Simulation summary

## fluorine-doped silicate glass (SiOF) with 7 at% F (Si36F8O68 supercell), one NH3 molecule, at one cell's bottleneck, centred 2.26 Å from the nearest atom of the undisturbed glass, closest contact H to O 2.19 Å
transition-state theory on r2SCAN+rVV10 results
remark: not checked against measurements; the glass is a bond-switching model; a lower path may be missing; uncertain by an order of magnitude or more; a real film may be far more permeable
log₁₀[P/(mol m⁻¹ s⁻¹ Pa⁻¹)] (that cell, dilute gas, 200 °C): -18.9
log₁₀[P/(mol m⁻¹ s⁻¹ Pa⁻¹)] (that cell, dilute gas, 400 °C): -17.9
log₁₀[P/(mol m⁻¹ s⁻¹ Pa⁻¹)] (that cell, dilute gas, 900 °C): -16.8

## borophosphosilicate glass with three B and two P to 14 Si (modelled as Si28B6P4O75), one Ar atom, at one cell's bottleneck, in a ring of 7 Si, 1 B and 8 O atoms, centred 1.64 Å from the nearest atom of the undisturbed glass, closest contact Ar to B 2.52 Å
transition-state theory on r2SCAN+rVV10 results
remark: not checked against measurements; the glass is a bond-switching model; uncertain by an order of magnitude or more; a real film may be far more permeable
log₁₀[P/(mol m⁻¹ s⁻¹ Pa⁻¹)] (that cell, dilute gas, 25 °C): -41.5
log₁₀[P/(mol m⁻¹ s⁻¹ Pa⁻¹)] (that cell, dilute gas, 200 °C): -31.3
log₁₀[P/(mol m⁻¹ s⁻¹ Pa⁻¹)] (that cell, dilute gas, 400 °C): -26.2
log₁₀[P/(mol m⁻¹ s⁻¹ Pa⁻¹)] (that cell, dilute gas, 900 °C): -21.0

## amorphous SiOCN with 11 at.% H (Si40O40N18C10H14 model), one Kr atom, at one cell's bottleneck, in a ring of 11 Si, 2 C, 2 N and 7 O atoms, centred 2.29 Å from the nearest atom of the undisturbed glass, closest contact Kr to H 2.47 Å
transition-state theory on r2SCAN+rVV10 results
remark: not checked against measurements; the glass is a bond-switching model; uncertain by an order of magnitude or more; a real film may be far more permeable
log₁₀[P/(mol m⁻¹ s⁻¹ Pa⁻¹)] (that cell, dilute gas, 200 °C): -20.2
log₁₀[P/(mol m⁻¹ s⁻¹ Pa⁻¹)] (that cell, dilute gas, 400 °C): -18.4

## hydrogenated amorphous silicon nitride (SiN:H) with 20% H (modelled as Si44N62H26), one NH3 molecule, at one cell's bottleneck, in a ring of 8 Si and 8 N atoms, centred 1.26 Å from the nearest atom of the undisturbed glass, closest contact H to N 1.48 Å
transition-state theory on r2SCAN+rVV10 results
remark: not checked against measurements; the glass is a bond-switching model; may hold only below about 10^0 Pa; for the intact gas, which may also react with the glass; uncertain by an order of magnitude or more; a real film may be far more permeable
log₁₀[P/(mol m⁻¹ s⁻¹ Pa⁻¹)] (that cell, dilute gas, 25 °C): -47.4

## amorphous SiO2 of low density, one Xe atom, at one cell's bottleneck, in a ring of 10 Si and 10 O atoms, centred 2.04 Å from the nearest atom of the undisturbed glass, closest contact Xe to O 2.93 Å
transition-state theory on r2SCAN+rVV10 results
remark: not checked against measurements; the glass is a bond-switching model; uncertain by an order of magnitude or more; a real film may be far more permeable
log₁₀[P/(mol m⁻¹ s⁻¹ Pa⁻¹)] (that cell, dilute gas, 200 °C): -31.4
log₁₀[P/(mol m⁻¹ s⁻¹ Pa⁻¹)] (that cell, dilute gas, 400 °C): -26.3
log₁₀[P/(mol m⁻¹ s⁻¹ Pa⁻¹)] (that cell, dilute gas, 900 °C): -21.1

## organosilicate glass (SiCOH) with one methyl group to three Si (modelled as Si30C10O55H30), one HF molecule, at one cell's bottleneck, centred 2.55 Å from the nearest atom of the undisturbed glass, closest contact H to O 2.01 Å
transition-state theory on r2SCAN+rVV10 results
remark: not checked against measurements; the glass is a bond-switching model; may hold only below about 10^3 Pa; a lower path may be missing; uncertain by an order of magnitude or more; a real film may be far more permeable
log₁₀[P/(mol m⁻¹ s⁻¹ Pa⁻¹)] (that cell, dilute gas, 25 °C): -10.5

## Si32C16O48H32 model of organosilicate glass (SiCOH) in which one bridge in four is CH2, one Ne atom, at one cell's bottleneck, in a ring of 8 Si, 2 C and 6 O atoms, centred 2.15 Å from the nearest atom of the undisturbed glass, closest contact Ne to H 2.24 Å
transition-state theory on r2SCAN+rVV10 results
remark: not checked against measurements; the glass is a bond-switching model; uncertain by an order of magnitude or more; a real film may be far more permeable
log₁₀[P/(mol m⁻¹ s⁻¹ Pa⁻¹)] (that cell, dilute gas, 25 °C): -19.2
log₁₀[P/(mol m⁻¹ s⁻¹ Pa⁻¹)] (that cell, dilute gas, 200 °C): -17.2
log₁₀[P/(mol m⁻¹ s⁻¹ Pa⁻¹)] (that cell, dilute gas, 400 °C): -16.2

## organosilica glass (SiCOH) with Si:CH3 = 3:2 (model composition Si27C18O45H54), one Kr atom, at one cell's bottleneck, centred 1.54 Å from the nearest atom of the undisturbed glass, closest contact Kr to H 2.74 Å
transition-state theory on r2SCAN+rVV10 results
remark: not checked against measurements; the glass is a bond-switching model; uncertain by an order of magnitude or more; a real film may be far more permeable
log₁₀[P/(mol m⁻¹ s⁻¹ Pa⁻¹)] (that cell, dilute gas, 25 °C): -26.2
log₁₀[P/(mol m⁻¹ s⁻¹ Pa⁻¹)] (that cell, dilute gas, 200 °C): -21.7
log₁₀[P/(mol m⁻¹ s⁻¹ Pa⁻¹)] (that cell, dilute gas, 400 °C): -19.4

## amorphous hydrogenated silicon carbonitride (a-SiCN:H) containing 39 at.% hydrogen (Si36N22C28H54 model), one NO molecule
transition-state theory on r2SCAN+rVV10 results
remark: not checked against measurements; the glass is a bond-switching model; the search can miss sites where the gas takes an electron or reacts; uncertain by an order of magnitude or more; a real film may be far more permeable; in some cells the barrier is only a lower bound for its path, or the top is approximate, as no saddle converged
median log10 gas permeability over 5 cells (mol·m⁻¹·s⁻¹·Pa⁻¹, dilute limit, 25 °C): -18.7
median log10 gas permeability over 5 cells (mol·m⁻¹·s⁻¹·Pa⁻¹, dilute limit, 200 °C): -17.4
median log10 gas permeability over 5 cells (mol·m⁻¹·s⁻¹·Pa⁻¹, dilute limit, 400 °C): -16.7

## P2O5-SiO2 glass with an atomic ratio Si:P of 8:1 (model composition Si32P4O74), one HCl molecule, at one cell's bottleneck, in a ring of 8 Si and 8 O atoms, centred 1.66 Å from the nearest atom of the undisturbed glass, closest contact H to O 1.91 Å
transition-state theory on r2SCAN+rVV10 results
remark: not checked against measurements; the glass is a bond-switching model; may hold only below about 10^5 Pa; for the intact gas, which may also react with the glass; uncertain by an order of magnitude or more; a real film may be far more permeable
log₁₀[P/(mol m⁻¹ s⁻¹ Pa⁻¹)] (that cell, dilute gas, 25 °C): -39.2

## non-crystalline SiC hydrogenated to 42 at.% H (cell formula Si40C44H60), one H2O molecule, at one cell's bottleneck, centred 1.4 Å from the nearest atom of the undisturbed glass, closest contact H to H 1.45 Å
transition-state theory on r2SCAN+rVV10 results
remark: not checked against measurements; the glass is a bond-switching model; may hold only below about 10^5 Pa; uncertain by an order of magnitude or more; a real film may be far more permeable
log₁₀[P/(mol m⁻¹ s⁻¹ Pa⁻¹)] (that cell, dilute gas, 25 °C): -22.8

## amorphous Si4O5N2, one Ar atom, at one cell's bottleneck, in a ring of 7 Si, 3 N and 4 O atoms, centred 2.15 Å from the nearest atom of the undisturbed glass, closest contact Ar to O 2.57 Å
transition-state theory on r2SCAN+rVV10 results
remark: not checked against measurements; a learned potential made the glass; uncertain by an order of magnitude or more; a real film may be far more permeable
log₁₀[P/(mol m⁻¹ s⁻¹ Pa⁻¹)] (that cell, dilute gas, 25 °C): -37.4
log₁₀[P/(mol m⁻¹ s⁻¹ Pa⁻¹)] (that cell, dilute gas, 200 °C): -28.8
log₁₀[P/(mol m⁻¹ s⁻¹ Pa⁻¹)] (that cell, dilute gas, 400 °C): -24.5
log₁₀[P/(mol m⁻¹ s⁻¹ Pa⁻¹)] (that cell, dilute gas, 900 °C): -20.1

## hydrogenated amorphous silicon carbonitride (SiCN:H) with 21% H (modelled as Si46N32C26H28), one HF molecule
transition-state theory on rev-vdW-DF2 on r2SCAN+rVV10 geometries results
remark: not checked against measurements; the glass is a bond-switching model; may hold only below about 10^-1 Pa; for the intact gas, which may also react with the glass; may be too low, as a cell with no path isn't counted; uncertain by an order of magnitude or more; a real film may be far more permeable; in some cells the gas reacts beyond the saddle, or one of the path's saddles is unconfirmed, so the barrier may be too low
median log10 gas permeability over 3 cells (mol·m⁻¹·s⁻¹·Pa⁻¹, dilute limit, 25 °C): -23.9

## a-Si:H supercell of composition H12Si108 (hydrogen atomic fraction 10%), one CO2 molecule
transition-state theory on r2SCAN+rVV10 results
remark: not checked against measurements; a learned potential made the glass; for the intact gas, which may also react with the glass; may be too low, as a cell with no path isn't counted; uncertain by an order of magnitude or more; a real film may be far more permeable
log10 of the permeability in mol/(m s Pa) (dilute gas, 25 °C, median from one cell): -40.9
log10 of the permeability in mol/(m s Pa) (dilute gas, 200 °C, median from one cell): -31.7
log10 of the permeability in mol/(m s Pa) (dilute gas, 400 °C, median from one cell): -26.9

## a-ZrO2, one Ne atom, at one cell's bottleneck, in a ring of 5 Zr and 5 O atoms, centred 1.61 Å from the nearest atom of the undisturbed glass, closest contact Ne to O 2.12 Å
transition-state theory on r2SCAN+rVV10 results
remark: not checked against measurements; a learned potential made the glass; bonds of the glass change; uncertain by an order of magnitude or more; a real film may be far more permeable
log₁₀[P/(mol m⁻¹ s⁻¹ Pa⁻¹)] (that cell, dilute gas, 25 °C): -67.1
log₁₀[P/(mol m⁻¹ s⁻¹ Pa⁻¹)] (that cell, dilute gas, 200 °C): -47.4
log₁₀[P/(mol m⁻¹ s⁻¹ Pa⁻¹)] (that cell, dilute gas, 400 °C): -37.4

## non-crystalline SiOₓ of composition x = 1.75 (Si40O70 cell), one H2O molecule
transition-state theory on PBE0-D3(BJ) on r2SCAN+rVV10 geometries results
remark: not checked against measurements; the glass is a bond-switching model; may hold only below about 10^3 Pa; uncertain by an order of magnitude or more; a real film may be far more permeable
median log10 gas permeability over 5 cells (mol·m⁻¹·s⁻¹·Pa⁻¹, dilute limit, 25 °C): -23.2

## amorphous Si-O-C network in which 9% of the atoms are C and none are H (model stoichiometry Si42C10O64), one HF molecule, at one cell's bottleneck, in a ring of 13 Si, 1 C and 12 O atoms, centred 2.87 Å from the nearest atom of the undisturbed glass, closest contact H to O 2.29 Å
transition-state theory on r2SCAN+rVV10 results
remark: not checked against measurements; the glass is a bond-switching model; may hold only below about 10^3 Pa; for the intact gas, which may also react with the glass; a lower path may be missing; uncertain by an order of magnitude or more; a real film may be far more permeable
log₁₀[P/(mol m⁻¹ s⁻¹ Pa⁻¹)] (that cell, dilute gas, 25 °C): -9.8

## a-Al2O3, one He atom, at one cell's bottleneck, in a ring of 5 Al and 5 O atoms, centred 1.76 Å from the nearest atom of the undisturbed glass, closest contact He to Al 1.86 Å
transition-state theory on r2SCAN+rVV10 results
remark: not checked against measurements; a learned potential made the glass; uncertain by an order of magnitude or more; a real film may be far more permeable
log₁₀[P/(mol m⁻¹ s⁻¹ Pa⁻¹)] (that cell, dilute gas, 25 °C): -37.3
log₁₀[P/(mol m⁻¹ s⁻¹ Pa⁻¹)] (that cell, dilute gas, 200 °C): -28.5
log₁₀[P/(mol m⁻¹ s⁻¹ Pa⁻¹)] (that cell, dilute gas, 400 °C): -24.1

## organosilicate glass (SiCOH) with one methyl group to each Si (modelled as Si22C22O33H66), one HCl molecule
transition-state theory on r2SCAN on r2SCAN+rVV10 geometries results
remark: not checked against measurements; the glass is a bond-switching model; uncertain by an order of magnitude or more; a real film may be far more permeable; in some cells a lower path may be missing, or the top is approximate, as no saddle converged, or one of the path's saddles is unconfirmed, so the barrier may be too low
median log10 gas permeability over 5 cells (mol·m⁻¹·s⁻¹·Pa⁻¹, dilute limit, 200 °C): -18.2
median log10 gas permeability over 5 cells (mol·m⁻¹·s⁻¹·Pa⁻¹, dilute limit, 400 °C): -17.2

## amorphous SiBCN with 8 at.% H (Si28B24N54C8H10 model), one CO2 molecule, at one cell's bottleneck, centred 2.43 Å from the nearest atom of the undisturbed glass, closest contact O to H 1.92 Å
transition-state theory on r2SCAN+rVV10 results
remark: not checked against measurements; the glass is a bond-switching model; may hold only below about 10^3 Pa; for the intact gas, which may also react with the glass; the gas reacts beyond the saddle; uncertain by an order of magnitude or more; a real film may be far more permeable
log₁₀[P/(mol m⁻¹ s⁻¹ Pa⁻¹)] (that cell, dilute gas, 25 °C): -24.5

## a-HfO2, one Ne atom
transition-state theory on r2SCAN+rVV10 results
remark: not checked against measurements; a learned potential made the glass; uncertain by an order of magnitude or more; a real film may be far more permeable; in some cells the gas only turns or shifts at the saddle, or a lower path may be missing
median log10 gas permeability over 5 cells (mol·m⁻¹·s⁻¹·Pa⁻¹, dilute limit, 25 °C): -63.4
median log10 gas permeability over 5 cells (mol·m⁻¹·s⁻¹·Pa⁻¹, dilute limit, 200 °C): -45.2
median log10 gas permeability over 5 cells (mol·m⁻¹·s⁻¹·Pa⁻¹, dilute limit, 400 °C): -36.0

## a-Ga2O3, one He atom, at one cell's bottleneck, in a ring of 4 Ga and 4 O atoms, centred 1.83 Å from the nearest atom of the undisturbed glass, closest contact He to O 2.00 Å
transition-state theory on r2SCAN+rVV10 results
remark: not checked against measurements; a learned potential made the glass; uncertain by an order of magnitude or more; a real film may be far more permeable
log₁₀[P/(mol m⁻¹ s⁻¹ Pa⁻¹)] (that cell, dilute gas, 25 °C): -37.5
log₁₀[P/(mol m⁻¹ s⁻¹ Pa⁻¹)] (that cell, dilute gas, 200 °C): -28.6
log₁₀[P/(mol m⁻¹ s⁻¹ Pa⁻¹)] (that cell, dilute gas, 400 °C): -24.2

## a-C:H with 36 at.% H (modeled as C96H54), one CH4 molecule
transition-state theory on r2SCAN+rVV10 results
remark: not checked against measurements; the glass is a bond-switching model; uncertain by an order of magnitude or more; a real film may be far more permeable; in some cells a lower path may be missing
median log10 gas permeability over 5 cells (mol·m⁻¹·s⁻¹·Pa⁻¹, dilute limit, 25 °C): -58.3
median log10 gas permeability over 5 cells (mol·m⁻¹·s⁻¹·Pa⁻¹, dilute limit, 200 °C): -42.4
median log10 gas permeability over 5 cells (mol·m⁻¹·s⁻¹·Pa⁻¹, dilute limit, 400 °C): -34.3